Calculated properties

Q: What does DD-PBE0 on HSE06 geometries give for the O<sub>i</sub>–N<sub>i</sub> complex in 4H-SiC in P6<sub>3</sub>mc (4H polytype, charge +2, spin 1/2, about Cs symmetry, nucleus: C with 1 N at 1.39 Å and 3 Si at 1.85 to 1.97 Å, 1.39 Å from the atom with the most spin)?
A: The isotropic ¹³C hyperfine coupling constant is -9.61 MHz, the ¹³C anisotropic hyperfine parameter b (A∥ = a + 2b) is 11.3 MHz and the Voronoi spin population of the atom is 0.108 electrons.